Computed values

- AlB2N3 in #8, at 6 GPa: GW (G₀W₀@PBE) calculated band gap 4.5 eV
- ScZnTlC2 in P-4m2, at 10 GPa: RPBE (remark: doubtful) density of states within about 0.2 eV of the Fermi level 0.130 states/eV per atom
- RbOH (rubidium hydroxide) in #11, biaxially strained by -0.8% in the (001) plane: PBE lattice constant a 4.190 Å, lattice constant b 4.209 Å, lattice constant c 6.391 Å, density 3.119 g/cm³, mean distance to the nearest neighbour 1.584 Å, shortest distance from O to its first shell of neighbours 0.973 Å [lab value: unstrained RbOH (P21/m): density 3.2 g/cm³ (298 K)]
- rhombohedral lithium niobate in #161: r2SCAN energy relative to the C2/c structure -57.80 meV/atom